Simulation summary

Compound & Symmetry & System & measured & Theory & Remark & Result \\
\hline
MgMn & Pm-3m & on the lattice of LiMg & - & PBEsol & - & average nearest-neighbour interatomic distance 2.958 Å; avg. NN distance at the Mn site (8 neighbors) 2.958 Å \\
cubic Sc$_{3}$AlN$_{4}$ & No. 215 & -1.5% uniaxial strain parallel to [110] & - & r2SCAN & - & atomic volume 13.4 Å³/atom \\
rhombohedral MgZnSn$_{2}$O$_{6}$ & No. 146 & - & - & PBE+U & - & electron effective mass m* 0.25 m_e \\
orthorhombic Co$_{9}$Ag & No. 38 & - & - & PBEsol & - & density of electronic states g(E) within roughly 0.2 eV on either side of the Fermi level 0.827 states/eV per atom; spin polarisation near the Fermi level -62.02 %; maximum local spin moment 1.695 μB \\
tetragonal Mn$_{2}$Fe$_{2}$Co$_{10}$NiPd & No. 139 & +2% equibiaxial strain in (001), other strain components zero & - & PBEsol & - & magnetic moment per atom 1.45 μ_B/atom \\
Si-II & - & - & Si (phase not stated): band gap 1.17 eV (indirect, X valley) & RPBE & - & calculated E$_{g}$ 0.00 eV \\
tetragonal SiGe & No. 119 & +3% uniaxial strain parallel to [110] & - & GW (G0W0 from PBE) & - & calculated lowest direct bandgap 0.829 eV \\
tetragonal Li$_{4}$NaF$_{5}$ & No. 139 & - & - & PBEsol & - & atomic volume 9.1 Å³/atom \\
tetragonal ScGeSe$_{2}$I & No. 119 & (001) biaxial strain, ε = -2.4% & - & PBEsol & - & calculated E$_{g}$ 0.81 eV \\
tetragonal Ag$_{3}$Sn$_{4}$ & No. 139 & - & - & revTPSS & doubtful: it includes the strain energy of another functional's geometry & E$_{f}$ -0.03 eV per atom \\
monoclinic Co$_{3}$Pd & No. 12 & - & - & MACE-MPA-0 (machine-learned potential) & - & atomic volume 12.2 Å³/atom \\
trigonal GeSb$_{4}$Te$_{7}$ & - & - & formation enthalpy -135.32 kJ/mol, or -0.11687 eV/atom (layered tetradymite-like, 298 K, silver-saturated, extrapolated from 455-505 K, EMF of galvanic cells) & r2SCAN+rVV10 & - & E$_{f}$ -0.12 eV per atom \\